[r2SCAN] NpOS (#129) (remark: doubtful: it includes the strain energy of another functional's geometry): ΔHf = -2.80 eV per atom
[HSE06] Pd8Pt2Sn(001) surface (#12), 17.8 Å thick: density of states within about 0.2 eV of the Fermi energy = 0.775 states/eV per atom
[HSE12] CuRh(101) surface (#141), 9.9 Å thick: computed energy band gap = 0.00 eV
[PBEsol] kesterite AgCuSe4SnZn, substitutional Bi impurity at the Sn site (Bi_Sn), on 1 of 4 sublattice sites: computed energy gap between occupied and unoccupied states = 0.000 eV